Calculated properties

[transition-state theory on HSE06-D3(BJ)//r2SCAN+rVV10 with a CCSD(T) cluster correction] α-cristobalite SiO2(101) with 2.4 OSi(CH3)3 nm⁻² and 2.4 OH nm⁻², reaction O-H* + InMe3 → O-InMe2* + CH4 (first ligand exchange), 1.63 nm² supercell (remark: r2SCAN+rVV10 missed its lab check on barriers): log10 of the rate constant of crossing the barrier in s⁻¹ (from the adsorbed state, 300 °C) = 5.3, log10 of the rate constant of crossing the barrier in s⁻¹ (from the adsorbed state, 400 °C) = 6.3
[hybrid DFT (HSE06)] periclase (MgO), Pt replacing Mg, charge +1, spin 1/2, about D4h symmetry, nucleus: Mg with 6 O at 2.02 to 2.11 Å, 4.28 Å from the atom with the most spin, mean of 2 alike: quadrupole coupling eQVzz/h of ²⁵Mg = -4.27 MHz, field-gradient asymmetry η = 0.00, net spin on the atom (in its Voronoi cell) = 0.011 electrons, net s spin on the atom (in its PAW sphere) = 0.002 electrons, net p spin on the atom (in its PAW sphere) = 0.003 electrons, net d spin on the atom (in its PAW sphere) = 0.001 electrons
[rev-vdW-DF2//r2SCAN+rVV10] restructured form of adsorbate-free C54-TiSi2(001) after adsorbing 7.7 F per nm², removal of one surface atom as TiF4(g), 1.57 nm² surface cell (remark: not checked against measurements; a rebuilt layer, which a real surface needn't reach; an upper bound): removal energy (at the easiest site found, with any ligands taken from the surface) = 2.81 eV
[rev-vdW-DF2] RhCl(CO)2* → Rh(CO)2* + Cl* on Rh(111) precovered with 5.0 C2H5/nm², surface cell area 1.01 nm² (remark: this method missed its lab check on clean surfaces' barriers; the layer rearranges into a higher form than its reference, and a lower one may exist): activation barrier from the adsorbed reactant = 0.14 eV
[HSE06 on r2SCAN geometries] amorphous In-Ga oxide (In:Ga = 1:2), hydroxyl's O at interstitial H (charge -1; with two electrons trapped on metals) (remark: such values missed their lab check; a learned potential made the glass; some sites may ionize in a larger cell; some sites aren't minima in HSE06; most sites include a lasting rearrangement of the glass; most sites are probably less stable than at charge +1): size of the quadrupole coupling C_Q of ¹⁷O (mean over the 4 sites where it's bonded to 2 In and 1 Ga) = 5.05 MHz, size of the quadrupole coupling C_Q of ¹⁷O (mean over the 11 sites where it's bonded to 1 In and 1 Ga) = 6.28 MHz, size of the quadrupole coupling C_Q of ¹⁷O (mean over the 7 sites where it's bonded to 1 In and 2 Ga) = 4.47 MHz
[DFT (r2SCAN)] amorphous InGaZnO4 (a-InGaZnO4), Zn atom (neighbours O at 1.93, 2.01 and 2.06 Å; H at 1.89 Å; nearest metal In at 2.79 Å; 1.77 Å from the defect) at an O vacancy holding one H (charge 0; as H on metal; the missing O was bonded to 3 In and 1 Zn; nearest metals Zn at 1.8 Å, In at 1.9 Å, In at 2.3 Å, In at 2.3 Å and Ga at 3.5 Å) (remark: a learned potential made the glass; it may ionize in a larger cell; this form is never the stable one in HSE06): net s spin on the atom (in its PAW sphere) = 0.023 electrons, net p spin on the atom (in its PAW sphere) = 0.019 electrons, net d spin on the atom (in its PAW sphere) = 0.013 electrons
[r2SCAN-D4//ωB97X-D3(BJ)] the gas-phase abstraction Ru(C2H5)Cp(CO)2 + F → Ru(C2H4)Cp(CO)2 + HF (remark: the same calculation in ωB97M-V missed its lab check on transition metals' reaction enthalpies): reaction enthalpy at 298 K = -195.8 kJ/mol
[r2SCAN+rVV10] amorphous Al3O3N, reaction Al-O + NH3 → Al-NH2 + H-O of one molecule with one Al-O bond, at one 1.77 Å bond picked as typical, with the attacked Al bonded to 3 O and 1 N, and the leaving O to 3 Al at angles of 112° and 114° to the bond (remark: this method missed its lab check on reaction energies; a learned potential made the glass; other bonds change too; the search is unsure in glasses with a metal; the attacked bond doesn't fully break): free energy of reaction (each gas at 1 bar, 25 °C) = 2.77 eV, free energy of reaction (each gas at 1 bar, 400 °C) = 3.43 eV, free energy of reaction (each gas at 1 bar, 900 °C) = 4.27 eV
[transition-state theory on r2SCAN+rVV10 with RPBE's prefactor] In monomer on Fe(100) (remark: this method missed its lab check on barriers): rate per path of hopping in the easiest direction (25 °C) = 3400 s⁻¹, rate per path of hopping in the easiest direction (100 °C) = 210000 s⁻¹, rate per path of hopping in the easiest direction (250 °C) = 2.3e+07 s⁻¹, rate per path of hopping in the easiest direction (400 °C) = 3.1e+08 s⁻¹
[hybrid DFT (HSE06)] monoclinic O2Zr (P21/c), complex of Cl replacing O and Ta replacing Zr, charge -1, spin 1/2, on the O site with 3 Zr at a mean 2.09 Å, about C1 symmetry, nucleus: Zr with 7 O at 2.07 to 2.30 Å, 3.39 Å from the atom with the most spin (remark: hardly checked against measurements for such a metal; this charge is never the stable one; the isotropic part is numerically unsure by about 3 MHz; the isotropic part lacks core polarization): isotropic ⁹¹Zr hyperfine coupling a = -6.89 MHz
[DFT (r2SCAN)] amorphous InZnO_x (In/Zn = 1/3), Zn atom (bonded to 4 O; 3.38 Å from the defect) at an O vacancy with one H 3.2 Å away (charge -1; as H on metal; the missing O was bonded to 4 Zn; the metals nearest to the vacant site are Zn at 1.5 Å, Zn at 1.6 Å, Zn at 2.0 Å, Zn at 2.7 Å and Zn at 3.2 Å) (remark: such values missed their lab check; a learned potential made the glass; it may ionize in a larger cell; metals trap two of the electrons, and in HSE06 such forms are almost never as stable as charge +1): quadrupole coupling C_Q of ⁶⁷Zn = -12.0 MHz, field-gradient asymmetry η = 0.75
[DFT (r2SCAN)] monoclinic HfO2, complex of Al replacing Hf and Ta replacing Hf, lowest formation energy configuration for each q (remark: not checked against measurements): relaxation volume (charge -1, Fermi level at the valence band top) = -4.5 Å³, relaxation volume (charge -1, Fermi level at the conduction band bottom) = -5.4 Å³
[LDA on r2SCAN+rVV10 geometries] ferroelectric orthorhombic (Pca2_1) ZrO2(001) sandwiched between IrAl(110) electrodes under short-circuit conditions, MFM stack with abrupt interfaces, single-domain FE of 8 cation layers, CsCl-type IrAl strained to the FE lattice, P counted from nonpolar cubic fluorite (remark: not checked against measurements): out-of-plane electric field in the film (negative if it opposes the polarization) = 2.2 MV/cm
[DFT (PBEsol)] Sc-doped rutile TiO2 with 1 Sc replacing Ti and 1 interstitial Li per 16 formula units, lowest-energy configuration found, relaxed to zero stress, space group P1, ideal rutile axes with a ≤ b, single domain at 0 K and constant strain (remark: the same calculation in r2SCAN+rVV10 missed its lab check; the rutile cell can't hold a distortion that may lower it; the cell is polar, so this may be a frozen ferroelectric's response; undoped rutile TiO2 comes out much too soft): permittivity between fields of ±1 MV/cm (along c) = 243, polarization induced by 1 MV/cm (along c, in the stiffer sense) = 18.99 μC/cm², energy density stored at 1 MV/cm (along c, in the stiffer sense) = 8.65 J/cm³, polarization induced by 1 MV/cm (along c, in the softer sense) = 23.95 μC/cm², energy density stored at 1 MV/cm (along c, in the softer sense) = 11.75 J/cm³
[DFT (r2SCAN)] amorphous InGaO_x (In/Ga = 1/5), Ga atom (bonded to 5 O; 3.23 Å from the defect) at an O vacancy holding one H (charge -1; as H on metal; the missing O was bonded to 1 In and 2 Ga; nearest metals Ga at 1.3 Å, Ga at 1.8 Å, In at 2.4 Å, Ga at 3.1 Å and Ga at 3.6 Å) (remark: not checked against measurements; a learned potential made the glass; the structure isn't a minimum in HSE06; it may ionize in a larger cell; metals trap two of the electrons, and in HSE06 such forms are almost never as stable as charge +1; without the cell's charged background, about 0.2 eV higher per unit of positive charge; with the core hole its sign may differ): initial-state Ga 1s binding-energy shift (relative to its element's mean in the defect-free film) = 0.01 eV, initial-state Ga 1s binding-energy shift (relative to the same atom without the defect) = -0.01 eV
[PBEsol + Kubo-Greenwood] Ru (P63/mmc), randomly placed Ta atoms on Ru sites, 12.0 per 100 lattice sites, atoms at rest, averaged over directions: residual resistivity = 35.9 μΩ cm, residual resistivity per defect concentration = 3.0 μΩ cm per % of sites
[PBEsol on HSE06 geometries] beta-N4Si3 (P63/m), complex of B replacing Si and Mg replacing Si, charge 0, spin 1/2, about C1 symmetry, nucleus: Mg with 4 N at 1.90 to 2.06 Å, part of the defect, 2.06 Å from the atom with the most spin: quadrupole coupling eQVzz/h of ²⁵Mg = 16.3 MHz, net spin on the atom (in its Voronoi cell) = 0.004 electrons
[rev-vdW-DF2] Ni(CH2CHCH2)2* + H* -> Ni(CH2CHCH2)* + CH3CHCH2* on Ni/Si-terminated NiSi(111), H precoverage 2.6 per nm², surface cell area 1.16 nm² (remark: the layer rearranges into a higher form than its reference, and a lower one may exist): Ni-C distance in the transition state (breaking bond) = 2.18 Å, C-H distance in the transition state (forming bond) = 1.85 Å, magnitude of the transition state's imaginary frequency (rigid slab) = 646 cm-1, net Bader charge on the adsorbate in the transition state = -1.04 e, zero-point correction to the forward barrier = -0.09 eV
[a collision-limit estimate on CCSD(T)//PBE0-D3(BJ)] gas-phase reaction InMeF2 → InF2 + Me (remark: not checked against measurements): log10 of an upper bound on the high-pressure rate constant in s⁻¹ (200 °C) = -12.0, log10 of an upper bound on the high-pressure rate constant in s⁻¹ (300 °C) = -6.8, log10 of an upper bound on the high-pressure rate constant in s⁻¹ (400 °C) = -3.2
[B3LYP-D4/C-PCM] second intermediate in the aqueous cleavage of the Ti-N bond of TiF3-NHTi(OH)3 (a cluster model of the oxidised surface of a nitride of Ti) by H2O2 (keeping its O-O bond), 3 further explicit waters, etchant at 1 mol/L, a path on which the metal first binds the new group; at this point: with the bond whole and a new group other than water on the metal: Ti-N distance (bond to the leaving group) = 2.146 Å
[rev-vdW-DF2] diffusion of O toward the bulk at the stepped Ir(211) surface, O coverage 5.5 nm⁻² (4 per cell), least strongly bound atom, lowest-energy adsorption site → lowest-energy subsurface site (depth ≤ 2.15 Å), others stay on the surface (remark: not checked against measurements; the highest saddle may be that of a move along the surface; rough, as the saddle is mainly a motion of other atoms; the saddle leads to a state with a displaced host atom): zero-point correction to the barrier = -0.02 eV, rate prefactor (300 °C) = 4e+12 s⁻¹
[PBEsol ΔSCF on r2SCAN geometries] wurtzite AlN (P63mc), C on N's site next to Zr on Al's site, charge 0, atom: Al with 3 N at 1.90 Å and 1 C at 1.92 Å, 1.9 Å from the defect (remark: such values missed their lab check, which had only other elements): core-level Al 2p binding-energy shift (relative to the perfect crystal) = -0.54 eV
[DFT (r2SCAN)] zinc-blende AlAs (F-43m), complex of an As vacancy and H in an interstitial position, q = 0 (remark: the vacancy's electrons may be shared out unevenly): Bader charge of Al (mean over 2 atoms 2.0 Å from the defect's centre) = 1.98 e, Bader charge of Al (mean over 2 atoms 2.6 Å from the defect's centre) = 1.32 e, Bader charge of As (mean over 4 atoms 3.6 Å from the defect's centre) = -1.98 e, Bader charge of As (mean over 3 atoms 3.8 Å from the defect's centre) = -1.93 e, Bader charge of As (one atom 3.9 Å from the defect's centre) = -1.95 e, Bader charge of Al (mean over 2 atoms 4.2 Å from the defect's centre) = 2.00 e
[PBE0-D3(BJ)//ωB97X-D3(BJ)] gas-phase protolysis Ru(C2H5)Cp(CO)2 + PH3 → Ru(PH2)Cp(CO)2 + C2H6 (remark: the same calculation in ωB97M-V missed its lab check on activation energies; part of the path wasn't followed, so the barrier may be higher): activation enthalpy at 298 K (from separated reactants, singlet path) = 171.5 kJ/mol
[PBEsol ΔSCF on HSE06 geometries] a-Al2O3/a-SiO2 stack, Si atom (bonded to 1 H at 1.47 Å and 3 O at 1.62 to 1.63 Å; bonded to the added H; 2.6 Å into the amorphous SiO2 from the interface) at interstitial H (charge -1; 3.8 Å into the amorphous SiO2 from the interface) in a stack (remark: atoms' shifts narrowly missed their lab check; one small model of the interface; atoms move off their sites; the frozen core made Si's shifts 12% too large in test molecules): core-level Si 2p binding-energy shift (relative to the mean line inside the amorphous SiO2 without the defect) = -1.24 eV, initial-state part of the Si 2p shift (relative to the mean line inside the amorphous SiO2 without the defect) = -1.14 eV, final-state (screening) part of the Si 2p shift (relative to the mean line inside the amorphous SiO2 without the defect) = -0.10 eV
[LAK on r2SCAN geometries] amorphous mixed oxide of indium, gallium and zinc in the atomic proportions 1:2:1, O atom (bonded to 1 In, 1 Ga and 1 Zn; to 2 In and 1 Ga without the defect; 2.75 Å from the defect) at an O vacancy with two H 2.2 and 4.7 Å away (charge +2; as one H on metal and a hydroxyl; the missing O was bonded to 2 In, 1 Ga and 1 Zn; the metals nearest to the vacant site are Zn at 2.0 Å, Ga at 2.1 Å, In at 2.5 Å, In at 2.9 Å and Ga at 3.2 Å) (remark: such values missed their lab check; a learned potential made the glass): quadrupole coupling C_Q of ¹⁷O = 3.33 MHz
[r2SCAN with half a core hole] amorphous InZnO_x (In/Zn = 2/1), O atom (neighbours Zn at 1.97 Å (which has 4 O), In at 2.02 Å (5 O), Zn at 2.04 Å (5 O); 3.74 Å from the defect) at an O vacancy (charge 0; the missing O was bonded to 1 In and 3 Zn; nearest metals Zn at 1.9 Å, In at 2.2 Å, Zn at 2.3 Å, Zn at 2.3 Å and In at 3.3 Å), broadened by 1 eV, energy scale aligned to the experimental peak of ZnO (remark: such values missed their lab check; a learned potential made the glass; includes a lasting rearrangement of the glass): onset of the O K-edge absorption (where the cross-section reaches 0.25 Mb) = 530.76 eV, centroid of the O K-edge absorption (over 528 to 548 eV) = 538.35 eV, peak energy of the O K-edge absorption (1st of 3 peaks) = 532.6 eV, peak energy of the O K-edge absorption (2nd of 3 peaks) = 535.0 eV, peak energy of the O K-edge absorption (3rd of 3 peaks) = 541.0 eV
[dielectric-dependent r2SCAN hybrid on r2SCAN geometries] CdTe (F-43m), Al substituting for Cd at the Cd core of a 30° Shockley partial, Burgers vector 1/6⟨112⟩, line along ⟨110⟩, glide plane (111), core structure: glide set, unreconstructed, one defect per 18.5 Å of line (remark: the same calculation in r2SCAN missed its lab check in Si; only the best place tried, as it's hardly bound or is repelled; includes the potential of a charged line, which depends on the cell): binding energy to the dislocation (positive if they attract, charge +1) = -0.16 eV
[HSE06 on r2SCAN+rVV10 geometries] HfO2:(Al,Mo) in the polar Pca2₁ phase, on 12.5% and 6.25% of cation sites respectively, 0 GPa, one Hf26Al4Mo2O64 quasirandom supercell, spatially uniform +P to −P switching, cross-plane oxygen motion through Pbcm (remark: not checked against measurements): switching barrier = 211.3 meV per formula unit
[HSE06 ΔSCF on r2SCAN geometries] amorphous GaZnO_x (Ga/Zn = 1/2), Zn atom (neighbours O at 1.89, 1.95, 1.95 and 2.02 Å; nearest metal Zn at 2.75 Å), quenched structure 7, no defects (remark: not checked against measurements; a learned potential made the glass): core-level Zn 2p binding-energy shift (relative to its element's mean in the defect-free film) = 0.18 eV
[rev-vdW-DF2//r2SCAN+rVV10] pristine Al(111) surface, reaction Cl* + SiH3* → SiH3Cl (ligand's removal by a reducing agent's fragment; following SiH3Cl → SiH3* + Cl*; the grafted Si is bonded to one Al of the surface), 1.10 nm² surface cell (remark: not checked against measurements; its electronic state is in doubt): reaction energy (to the adsorbed products, before desorption) = 0.48 eV, desorption energy of the gaseous product = 0.27 eV
[RPBE//r2SCAN+rVV10] fluorinated monoclinic HfO2(-111), with 18.3 F per nm², reaction Hf(OH)4* → Hf vacancy + Hf(OH)4(g) at a top Hf atom (originally bonded to 6 F; already out on the surface, 6.3 Å from its lattice site), in a rebuilt form of the surface, 1.31 nm² cell (remark: not checked against measurements; a state is an ion pair, not a neutral adsorbed molecule; a state may be metastable; includes a rearrangement of the surface; the surface has many rebuilt forms, and lower ones may exist; the surface is metastable, as it has a lower form): desorption energy of the etch product = 1.01 eV